First-principles data

Formula & Symmetry & System & Functional & Remark & Total energy with respect to the Cm configuration with 44% unlike-atom pairs [meV per atom] \\
\hline
GaAl₂N₃ & Cm & Cm chemical order, 39% hetero-pairs & PBE+D3 & doubtful: it includes the strain energy of another functional's geometry & -0.877 \\
In₂AlSb₃ & Cm & Cm chemical order, 39% hetero-pairs & revTPSS & doubtful: it includes the strain energy of another functional's geometry & -2.753 \\
Cd₂SSe & Cm & Cm chemical order, 56% hetero-pairs & DFT-PBEsol & - & -1.837 \\